LDA run on BiIn2Ni5 (space group I4/mmm, #139) finished: N(E) within ~0.2 eV of E_F = 0.696 states/eV per atom
HSE06 run on Ga5CuRu4 (space group P4/mmm, #123) finished: N(E) within ~0.2 eV of E_F = 0.332 states/eV per atom, modulus of rigidity (Hill average) = 91.91 GPa, Young's modulus E in the Hill approximation = 237.3 GPa, elastic stiffness constant C11 = 311.1 GPa, elastic stiffness constant C12 = 136.0 GPa, elastic stiffness constant C13 = 123.9 GPa